{"formula": "VICl", "sg": "C2/m", "xc": "r2SCAN+U+rVV10", "energy of formation [eV per atom]": -1.17}
{"formula": "monoclinic C₅H₅Br₅", "sg": "No. 14", "xc": "r2SCAN+rVV10", "energy of formation [eV per atom]": -0.05}
{"formula": "monoclinic GaZnPdMg₂", "sg": "No. 11", "xc": "r²SCAN", "energy of formation [eV per atom]": -0.38}
{"formula": "Cr6RhIr5", "sg": "Immm", "xc": "r²SCAN", "energy of formation [eV per atom]": -0.22}